Simulation summary

According to r²SCAN, FeNi2Se4 in C2/m (magnetic ordering: UUD) (remark: doubtful) has an energy relative to the parallel start of 136.4 meV per Fe atom.

According to HSE06, Cu3Sb in Pm-3m has a density of states within about 0.2 eV of the Fermi level of 0.229 states/eV per atom and a mean Fermi velocity of 12.06 10⁵ m/s.

At the PET-OMAD-S+D3(BJ) (machine-learned potential) level, SbOBr in P4/nmm (remark: doubtful: it relaxed to a cell whose proportions differ from the given one's by over 8%) shows a volume of 18.5 Å³ per atom.

According to SCAN, InBAsSb in P4/mmm has a density of states within about 0.2 eV of the Fermi level of 0.446 states/eV per atom and a mean Fermi velocity of 10.37 10⁵ m/s.

At the MS1 level, InGeP in R3m shows a calculated band gap of 0.00 eV.

According to PET-OMat-S (machine-learned potential), LaGa6Al in P4/mmm has an energy of formation of -0.30 eV per atom.

According to WC, Hf2Pt6C in Fm-3m (at the lattice parameters of Hf2Rh6C) has a density of states within about 0.2 eV of the Fermi level of 0.706 states/eV per atom.

According to LDA, WV3O8 in P2/m has a net moment of 0.32 μB per atom.

According to HSE06, BaMg2As2O8 in R-3 has a calculated smallest direct gap of 5.768 eV.

According to r²SCAN, Ti2Nb2MoNi in P4mm ((110) in-plane biaxial strain of +3%, no out-of-plane cell relaxation) has a density of states within about 0.2 eV of the Fermi level of 1.037 states/eV per atom, an energy relative to the unstrained cell of 29.11 meV/atom and a mean in-plane stress, positive in tension of 9.192 GPa.

According to HSE06, LaPd2Al2 in P4/nmm ((001) in-plane biaxial strain of +1.5%, no out-of-plane cell relaxation) has a calculated band gap of 0.00 eV.

At the r2SCAN+D3(BJ) level, UNTe in P4/nmm shows a density of states within about 0.2 eV of the Fermi level of 0.666 states/eV per atom, a spin polarisation near the Fermi level of 89.84 % and a largest spin moment on one atom of 1.101 μB.

According to rSCAN, In2Sn7 in P-31m (remark: doubtful: it includes the strain energy of another functional's geometry) has an energy of formation of 0.17 eV per atom.

According to sX-LDA, Zr2Ta3NbN2 in P4mm (biaxially strained by +1.6% in the (001) plane) has a calculated band gap of 0.00 eV.

At the rVV10 level, ScB2N3 in P-6m2 shows a density of states within about 0.4 eV of the Fermi level of 0.477 states/eV per atom.

At the PBEsol+DMFT level, Sc2NbB6 in P6/mmm ([11-20]–[1-100] shear strain: +5.4%) shows a largest lasting moment of a d shell in the paramagnet of 0.063 μB, a largest instantaneous moment of a d shell of 1.672 μB and a mass enhancement of the quasiparticles of 1.022.